DFT results

MgSeO4 (magnesium selenate) (space group Cmcm), S substituting for O, 8f (0, 0.24, 0.04), at equilibrium with the competing phases the host would decompose into by r2SCAN with HSE06 band edges -> E_f(q = +4, E_F = E_VBM) 1.65 eV, E_f(q = +3, E_F = E_VBM) 2.18 eV, E_f(q = +2, E_F = E_VBM) 1.41 eV, E_f(q = +1, E_F = E_VBM) 3.71 eV, E_f(q = 0, E_F = E_VBM) 7.08 eV, E_f(q = -2, E_F = E_VBM) 18.06 eV